Computed values

Formula  Symmetry  System  Functional  Remark  ⁶⁹Ga quadrupole coupling constant [MHz]  Quadrupolar asymmetry parameter η_Q  Spin density integrated over the atom's Voronoi cell [electrons]  net s-electron spin within the atom's projector augmented-wave sphere [electrons]  N_p↑ − N_p↓ in the atom's PAW sphere [electrons]  d-orbital spin population in the atom's PAW sphere [electrons]
wurtzite GaN  P63mc  As on N's site next to interstitial F, charge 0, spin 1/2, about Cs symmetry, nucleus: Ga with 3 N at 1.93 to 1.95 Å, 1 F at 2.15 Å and 1 As at 2.40 Å, 2.4 Å from the atom with the most spin  HSE06  this charge is never the stable one  39.2  0.06  0.053  0.003  0.029  0.010